[r2SCAN+rVV10] amorphous SiN:H (30 at.% Si, 38 at.% N and 32 at.% H, mass density 2.522 g cm⁻³) (remark: a learned potential made the glass; this method failed its lab check; its conductivities tend to be low): Allen-Feldman thermal conductivity (600 K) = 1.28 W/(m K)
[r2SCAN+rVV10] amorphous Ti28.5Bi5.8O65.7 (remark: a learned potential made the glass; this method failed its lab check; its conductivities tend to be low): Allen-Feldman thermal conductivity (100 K) = 0.455 W/(m K), Allen-Feldman thermal conductivity (150 K) = 0.677 W/(m K), Allen-Feldman thermal conductivity (200 K) = 0.839 W/(m K), Allen-Feldman thermal conductivity (250 K) = 0.954 W/(m K), Allen-Feldman thermal conductivity (400 K) = 1.14 W/(m K), Allen-Feldman thermal conductivity (500 K) = 1.20 W/(m K)
[r2SCAN+rVV10] amorphous Si at 2.378 g/cm³ (remark: a learned potential made the glass; this method failed its lab check; its conductivities tend to be low): Allen-Feldman thermal conductivity (100 K) = 0.542 W/(m K), Allen-Feldman thermal conductivity (150 K) = 0.724 W/(m K), Allen-Feldman thermal conductivity (200 K) = 0.826 W/(m K), Allen-Feldman thermal conductivity (250 K) = 0.887 W/(m K), Allen-Feldman thermal conductivity (400 K) = 0.966 W/(m K), Allen-Feldman thermal conductivity (500 K) = 0.986 W/(m K)
[r2SCAN+rVV10] amorphous C52H37Si11 at 1.723 g/cm³ (remark: a learned potential made the glass; this method failed its lab check; its conductivities tend to be low): Allen-Feldman thermal conductivity (100 K) = 0.313 W/(m K), Allen-Feldman thermal conductivity (150 K) = 0.452 W/(m K), Allen-Feldman thermal conductivity (200 K) = 0.556 W/(m K), Allen-Feldman thermal conductivity (250 K) = 0.636 W/(m K), Allen-Feldman thermal conductivity (400 K) = 0.782 W/(m K), Allen-Feldman thermal conductivity (500 K) = 0.836 W/(m K)
[r2SCAN+rVV10] amorphous GeSiSbSe (atomic ratio Ge:Si:Sb:Se = 27:22:12:39) (remark: a learned potential made the glass; this method failed its lab check; its conductivities tend to be low): Allen-Feldman thermal conductivity (600 K) = 0.192 W/(m K)
[r2SCAN+rVV10] amorphous GeSiSe (atomic ratio Ge:Si:Se = 25:22:53) (remark: a learned potential made the glass; this method failed its lab check; its conductivities tend to be low): Allen-Feldman thermal conductivity (100 K) = 0.160 W/(m K), Allen-Feldman thermal conductivity (150 K) = 0.173 W/(m K), Allen-Feldman thermal conductivity (200 K) = 0.180 W/(m K), Allen-Feldman thermal conductivity (250 K) = 0.183 W/(m K), Allen-Feldman thermal conductivity (400 K) = 0.188 W/(m K), Allen-Feldman thermal conductivity (500 K) = 0.189 W/(m K)
[r2SCAN+rVV10] amorphous SnSbSe (atomic ratio Sn:Sb:Se = 7:55:38) (remark: a learned potential made the glass; this method failed its lab check; its conductivities tend to be low): Allen-Feldman thermal conductivity (100 K) = 0.169 W/(m K), Allen-Feldman thermal conductivity (150 K) = 0.178 W/(m K), Allen-Feldman thermal conductivity (200 K) = 0.181 W/(m K), Allen-Feldman thermal conductivity (250 K) = 0.183 W/(m K), Allen-Feldman thermal conductivity (400 K) = 0.185 W/(m K), Allen-Feldman thermal conductivity (500 K) = 0.185 W/(m K)
[r2SCAN+rVV10] amorphous Ga26.4In13.6O60 (remark: a learned potential made the glass; this method failed its lab check; its conductivities tend to be low): Allen-Feldman thermal conductivity (100 K) = 0.468 W/(m K), Allen-Feldman thermal conductivity (150 K) = 0.615 W/(m K), Allen-Feldman thermal conductivity (200 K) = 0.714 W/(m K), Allen-Feldman thermal conductivity (250 K) = 0.782 W/(m K), Allen-Feldman thermal conductivity (400 K) = 0.888 W/(m K), Allen-Feldman thermal conductivity (500 K) = 0.921 W/(m K)
[r2SCAN+rVV10] amorphous Si13.6Hf12.5Al8.7O65.2 (remark: a learned potential made the glass; this method failed its lab check; its conductivities tend to be low): Allen-Feldman thermal conductivity (600 K) = 0.826 W/(m K)
[r2SCAN+rVV10] amorphous Sn47Zn39In8Ge6 oxide (remark: a learned potential made the glass; this method failed its lab check; its conductivities tend to be low): Allen-Feldman thermal conductivity (100 K) = 0.454 W/(m K), Allen-Feldman thermal conductivity (150 K) = 0.596 W/(m K), Allen-Feldman thermal conductivity (200 K) = 0.692 W/(m K), Allen-Feldman thermal conductivity (250 K) = 0.758 W/(m K), Allen-Feldman thermal conductivity (400 K) = 0.861 W/(m K), Allen-Feldman thermal conductivity (500 K) = 0.892 W/(m K)
[r2SCAN+rVV10] amorphous Ge24Si10Se41Te25 (remark: a learned potential made the glass; this method failed its lab check; its conductivities tend to be low): Allen-Feldman thermal conductivity (600 K) = 0.142 W/(m K)
[r2SCAN+rVV10] amorphous Ti13.1Nb11Ta6.4O69.6 (remark: a learned potential made the glass; this method failed its lab check; its conductivities tend to be low): Allen-Feldman thermal conductivity (100 K) = 0.419 W/(m K), Allen-Feldman thermal conductivity (150 K) = 0.593 W/(m K), Allen-Feldman thermal conductivity (200 K) = 0.720 W/(m K), Allen-Feldman thermal conductivity (250 K) = 0.812 W/(m K), Allen-Feldman thermal conductivity (400 K) = 0.967 W/(m K), Allen-Feldman thermal conductivity (500 K) = 1.02 W/(m K)
[r2SCAN+rVV10] amorphous SbTe (atomic ratio Sb:Te = 28:72) (remark: a learned potential made the glass; this method failed its lab check; its conductivities tend to be low): Allen-Feldman thermal conductivity (600 K) = 0.159 W/(m K)
[r2SCAN+rVV10] amorphous GeTeSeS (atomic ratio Ge:Te:Se:S = 28:22:7:43) (remark: a learned potential made the glass; this method failed its lab check; its conductivities tend to be low): Allen-Feldman thermal conductivity (600 K) = 0.154 W/(m K)
[r2SCAN+rVV10] amorphous GeAsTe (atomic ratio Ge:As:Te = 44:20:36) (remark: a learned potential made the glass; this method failed its lab check; its conductivities tend to be low): Allen-Feldman thermal conductivity (600 K) = 0.173 W/(m K)
[r2SCAN+rVV10] amorphous Ta14.9Hf8.1Al4.7Nb3.4O68.9 (remark: a learned potential made the glass; this method failed its lab check; its conductivities tend to be low): Allen-Feldman thermal conductivity (100 K) = 0.358 W/(m K), Allen-Feldman thermal conductivity (150 K) = 0.484 W/(m K), Allen-Feldman thermal conductivity (200 K) = 0.579 W/(m K), Allen-Feldman thermal conductivity (250 K) = 0.649 W/(m K), Allen-Feldman thermal conductivity (400 K) = 0.772 W/(m K), Allen-Feldman thermal conductivity (500 K) = 0.813 W/(m K)
[r2SCAN+rVV10] amorphous Si30.2Al11.2O21.7N36.9 (remark: a learned potential made the glass; this method failed its lab check; its conductivities tend to be low): Allen-Feldman thermal conductivity (600 K) = 1.68 W/(m K)
[r2SCAN+rVV10] amorphous P14Se47Te39 (remark: a learned potential made the glass; this method failed its lab check; its conductivities tend to be low): Allen-Feldman thermal conductivity (100 K) = 0.125 W/(m K), Allen-Feldman thermal conductivity (150 K) = 0.129 W/(m K), Allen-Feldman thermal conductivity (200 K) = 0.131 W/(m K), Allen-Feldman thermal conductivity (250 K) = 0.132 W/(m K), Allen-Feldman thermal conductivity (400 K) = 0.133 W/(m K), Allen-Feldman thermal conductivity (500 K) = 0.133 W/(m K)
[r2SCAN+rVV10] amorphous Hf14.3Zr11.2Al9.4O65.1 (remark: a learned potential made the glass; this method failed its lab check; its conductivities tend to be low): Allen-Feldman thermal conductivity (600 K) = 1.11 W/(m K)
[r2SCAN+rVV10] amorphous Ge2Te3Se5 (remark: a learned potential made the glass; this method failed its lab check; its conductivities tend to be low): Allen-Feldman thermal conductivity (100 K) = 0.115 W/(m K), Allen-Feldman thermal conductivity (150 K) = 0.121 W/(m K), Allen-Feldman thermal conductivity (200 K) = 0.123 W/(m K), Allen-Feldman thermal conductivity (250 K) = 0.124 W/(m K), Allen-Feldman thermal conductivity (400 K) = 0.125 W/(m K), Allen-Feldman thermal conductivity (500 K) = 0.125 W/(m K)
[r2SCAN+rVV10] melt-quenched amorphous Ga–In–Zn–O (27.6 at.% Ga, 10.1 at.% In, 2.8 at.% Zn and 59.4 at.% O) (remark: a learned potential made the glass; this method failed its lab check; its conductivities tend to be low): Allen-Feldman thermal conductivity (600 K) = 0.905 W/(m K)
[r2SCAN+rVV10] amorphous AsS (atomic ratio As:S = 43:57) (remark: a learned potential made the glass; this method failed its lab check; its conductivities tend to be low): Allen-Feldman thermal conductivity (100 K) = 0.151 W/(m K), Allen-Feldman thermal conductivity (150 K) = 0.169 W/(m K), Allen-Feldman thermal conductivity (200 K) = 0.178 W/(m K), Allen-Feldman thermal conductivity (250 K) = 0.184 W/(m K), Allen-Feldman thermal conductivity (400 K) = 0.191 W/(m K), Allen-Feldman thermal conductivity (500 K) = 0.192 W/(m K)
[r2SCAN+rVV10] amorphous Hf28.6Al10.6O36.5N24.3 (remark: a learned potential made the glass; this method failed its lab check; its conductivities tend to be low): Allen-Feldman thermal conductivity (100 K) = 0.365 W/(m K), Allen-Feldman thermal conductivity (150 K) = 0.506 W/(m K), Allen-Feldman thermal conductivity (200 K) = 0.621 W/(m K), Allen-Feldman thermal conductivity (250 K) = 0.708 W/(m K), Allen-Feldman thermal conductivity (400 K) = 0.858 W/(m K), Allen-Feldman thermal conductivity (500 K) = 0.907 W/(m K)
[r2SCAN+rVV10] amorphous In26.5Zn16.9O56.6 (remark: a learned potential made the glass; this method failed its lab check; its conductivities tend to be low): Allen-Feldman thermal conductivity (600 K) = 0.877 W/(m K)